DFT results

r2SCAN ΔSCF on r2SCAN+rVV10 geometries run on pristine Ru(0001), C atom (in C2H5N; bonded to 2 H and N, and to Ru of the surface) of the adsorbed product of the step NMe2* → MeN=CH2* + H* (earlier: NMe2 is adsorbed alone), surface coverage 0.99 nm⁻² (remark: not checked against measurements; the product may have lower forms) finished: core-level C 1s binding-energy shift (relative to C bonded to 3 H and N in gaseous HNMe2, after adding the adsorbate-free surface's work function) = -2.56 eV, initial-state part of the C 1s shift (relative to C bonded to 3 H and N in gaseous HNMe2, after adding the adsorbate-free surface's work function) = 1.23 eV, final-state (screening) part of the C 1s shift (relative to C bonded to 3 H and N in gaseous HNMe2, after adding the adsorbate-free surface's work function) = -3.79 eV
PBEsol ΔSCF on r2SCAN+rVV10 geometries run on β-Si3N4(0001) surface with 6.0 NH2 and 6.0 NH groups per nm², C atom (in C7H9Ru; bonded to 3 C and Ru) of the adsorbed product of the step N-H* + Ru(EtCp)2 → N-Ru(EtCp)* + EtCpH, surface coverage 0.67 nm⁻² (remark: not checked against measurements; the product may have lower forms) finished: core-level C 1s binding-energy shift (relative to C bonded to 3 C and Ru in gaseous Ru(EtCp)2) = -1.04 eV
r2SCAN ΔSCF on r2SCAN+rVV10 geometries run on a-SiO2 functionalized with OH at 4.1 groups/nm², C atom (in a molecule with no bond to the surface; bonded to 2 H, O and C) of intact adsorbed BuOH, surface coverage 0.69 nm⁻² (remark: not checked against measurements; one small patch, and a learned potential made the glass; the surface is metastable, as it has a lower form) finished: core-level C 1s binding-energy shift (relative to C bonded to 2 H, O and C in gaseous BuOH) = -0.14 eV, initial-state part of the C 1s shift (relative to C bonded to 2 H, O and C in gaseous BuOH) = 0.59 eV, final-state (screening) part of the C 1s shift (relative to C bonded to 2 H, O and C in gaseous BuOH) = -0.73 eV
HSE06 ΔSCF on r2SCAN geometries run on m-zirconia, substitutional C impurity at the O site next to a substitutional Ge impurity at the Zr site, charge +2, on the O site with 3 Zr at 2.05 to 2.16 Å, atom: C with 2 O at 1.28 to 1.29 Å and 1 Ge at 1.94 Å, part of the defect (remark: such values missed their lab check) finished: C 1s core-level binding energy shift relative to interstitial C in charge state +4 = -3.46 eV
HSE06 ΔSCF on r2SCAN+rVV10 geometries run on AlN(0001) surface with 3/4 of the topmost Al atoms terminated by NH2 and the remaining 1/4 by NH3, C atom (in C4HF5; bonded to 2 F and C) of reacted hexafluorobutadiene (split into C4HF5 (with H from the slab, on N) and F (with no bond to the surface)), surface coverage 1.00 nm⁻² (remark: not checked against measurements; the slab has an unscreened polarization field; other products may be lower) finished: C 1s BE shift (reference: C attached to C and 2 F in C4F6 vapor) = -2.84 eV
PBEsol ΔSCF on r2SCAN+rVV10 geometries run on clean (100) surface of TiN, C atom (bonded to H and 2 C, and to Ti of the surface; one of 2 alike) of intact adsorbed benzaldehyde, surface coverage 0.86 nm⁻² (remark: not checked against measurements) finished: core-level C 1s binding-energy shift (relative to C bonded to H and 2 C in gaseous benzaldehyde, 1.39 and 1.39 Å from its heavy neighbours, after adding the adsorbate-free surface's work function) = -3.75 eV
r2SCAN ΔSCF on r2SCAN+rVV10 geometries run on pristine Mo(110), C atom (bonded to 3 H and C; C-C 1.50 Å) of intact adsorbed acetone, surface coverage 0.89 nm⁻² (remark: not checked against measurements) finished: core-level C 1s binding-energy shift (relative to C bonded to 3 H and C in gaseous acetone, after adding the adsorbate-free surface's work function) = -1.81 eV, initial-state part of the C 1s shift (relative to C bonded to 3 H and C in gaseous acetone, after adding the adsorbate-free surface's work function) = 1.03 eV, final-state (screening) part of the C 1s shift (relative to C bonded to 3 H and C in gaseous acetone, after adding the adsorbate-free surface's work function) = -2.84 eV
PBEsol ΔSCF on r2SCAN+rVV10 geometries run on amorphous Al2O3 with 7.2 OH per nm², C atom (in C2H2; bonded to H and C, and to O of the surface) of reacted C2H2 (turned into C2H3O (with OH from the slab, on Al)), coverage 0.90 per nm² (remark: not checked against measurements; one small patch, and a learned potential made the glass; the surface is metastable, as it has a lower form; other products may be lower) finished: C 1s XPS chemical shift vs. C bonded to both H and C in the free C2H2 molecule = -0.53 eV